Within PBEsol, a (100)-oriented film of intermetallic BaAuNiSn2 (about 9 Å thick (on the ordered crystal's own axes), with In for the outermost Sn) is found to have an electronic DOS in a window of about ±0.2 eV centered on the Fermi energy of 0.617 states/eV per atom.